r2SCAN+rVV10 predicts that SiC (110) (F-43m) with an orthorhombic Y3TaO7 (100) overlayer has a work of interfacial separation of 1.57 J m⁻², a shortest film–substrate distance of 1.67 Å and an interface dipole of -2.74 eV. r2SCAN+rVV10 predicts that CaO (110) (rock salt type) with a W (110) overlayer (remark: this method failed a lab check: a work of adhesion's change between two substrates) has a work of separation (WoS) of 1.62 J m⁻², an interfacial work of adhesion (bounded above by 2γ of the metal) of 1.62 J m⁻² and a Young–Dupré contact angle of 126 °. r2SCAN+rVV10 gives cubic InP (110) with a rock-salt NaH (100) overlayer a work of interfacial separation of 0.533 J m⁻², a shortest film–substrate distance of 1.87 Å and an interface dipole of -2.06 eV. r2SCAN+rVV10 gives pyrochlore Ca2Ta2O7 (110) with a monoclinic HfSe3 (001) overlayer a work of interfacial separation of 0.309 J m⁻², a shortest film–substrate distance of 2.92 Å and an interface dipole of -0.359 eV. r2SCAN+rVV10 gives zinc-blende BeTe (110) with a half-Heusler VFeSb (110) overlayer a work of interfacial separation of 2.10 J m⁻², a shortest film–substrate distance of 2.46 Å and an interface dipole of 0.302 eV. r2SCAN+rVV10 predicts that hexagonal Zr3Al3C5 (0001) with a trigonal HfTe2 (0001) overlayer has a work of interfacial separation of 1.22 J m⁻², a shortest film–substrate distance of 2.77 Å and a work function difference (HfTe2 minus Zr3Al3C5) of 1.98 eV. r2SCAN+rVV10 gives Pnma PdSi(101) on I4/mcm CuAl2(211) a work of interfacial separation of 2.51 J m⁻², a shortest film–substrate distance of 2.27 Å and a work function difference (PdSi minus CuAl2) of 0.628 eV. r2SCAN+rVV10 gives rhombohedral CaPdF6 (11-20) with a bcc Nb (100) overlayer, lattice match 2 (remark: this method failed a lab check: work of separation) a work of interfacial separation of 6.42 J m⁻². r2SCAN+rVV10 gives cubic ScPt (110) with a bcc Ra (110) overlayer a work of interfacial separation of 1.33 J m⁻², a shortest film–substrate distance of 3.11 Å and a work function difference (Ra minus ScPt) of -1.36 eV. r2SCAN+rVV10 predicts that Pnma TiSi(001) on Fm-3m Na2O(110) (remark: this method failed a lab check: work of separation) has a work of interfacial separation of 1.63 J m⁻². r2SCAN+rVV10 gives orthorhombic AlInN2 (100) [wurtzite (11-20)] with a cubic NaCl (100) overlayer a work of interfacial separation of 1.12 J m⁻², a shortest film–substrate distance of 2.29 Å and an interface dipole of -2.40 eV. r2SCAN+rVV10 gives cubic ZrN (100) with an A15 Cr3Si (100) overlayer a work of interfacial separation of 3.81 J m⁻², a shortest film–substrate distance of 1.98 Å and a work function difference (Cr3Si minus ZrN) of 1.98 eV. r2SCAN+rVV10 predicts that Fm-3m ScN(100) on P-3m1 Tm2O2S(0001) has a work of interfacial separation of 1.33 J m⁻², a shortest film–substrate distance of 2.19 Å and an interface dipole of -0.294 eV. r2SCAN+rVV10 predicts that I4/mmm Ba4Sb2O(001) on F-43m InAs(100) has a work of interfacial separation of 0.830 J m⁻², a shortest film–substrate distance of 2.80 Å and an interface dipole of -0.982 eV. r2SCAN+rVV10 predicts that Fd-3m LuRh2(110) on Pnma LaCrO3(001) (remark: this method failed a lab check: work of separation) has a work of interfacial separation of 3.09 J m⁻². r2SCAN+rVV10 predicts that cubic Xe (110) with an orthorhombic Ca2Ge (011) overlayer has a work of interfacial separation of 0.130 J m⁻², a shortest film–substrate distance of 3.48 Å and an interface dipole of 0.522 eV.